rev-vdW-DF2//r2SCAN+rVV10 gives the reaction Zn* + 2 F* + 2 HBr(g) → ZnBr2(g) + 2 HF(g) at the added Zn atom (originally bonded to 5 F) on (110) surface of ZnF<sub>2</sub> with one extra ZnF<sub>2</sub> unit (1.65 nm² cell) (remark: r2SCAN+rVV10 missed its lab check on which materials etch) an overall energy of reaction per atom etched of 0.25 eV.
RPBE//r2SCAN+rVV10 predicts that the reaction Zr* + 4 F* + CH3COOH(g) → Zr vacancy + ZrF3(CH3COO)(g) + HF(g) at a top Zr atom (originally bonded to 6 F; already out on the surface, 6.4 Å from its lattice site) on fluorine-terminated m-ZrO<sub>2</sub>(-111) with a F surface density of 18.0 nm⁻² (in a rebuilt form of the surface, 1.33 nm² cell) (remark: r2SCAN+rVV10 missed its lab check on which materials etch; the surface has many rebuilt forms, and lower ones may exist; the surface is metastable, as it has a lower form) has an overall energy of reaction per atom etched of 1.23 eV.